Calculations on wurtzite AlAs in P63mc (+3% biaxial strain in the (0001) plane, other dimensions held) with MACE-MPA-0+D3(BJ) (machine-learned potential) yield an E_strained − E_unstrained of 25.23 meV atom⁻¹ and an avg. in-plane stress (+ = tension) of 5.502 GPa.

Calculations on NaLaTi2O6 in #121 (-1.2% biaxial strain in the (001) plane) with PBEsol yield an atomic volume of 11.2 Å^3/atom.

Calculations on Al4Sb3As in #215 with PBEsol yield a lowest optical phonon frequency at Γ (imaginary shown as negative) of 64.92 cm-1 and a Δn (ne − no) of 0.000.

Calculations on ZrGe2SiO8 in #5 (+3% biaxial strain in the (001) plane) with PBEsol yield an atomic volume of 18.0 Å^3/atom.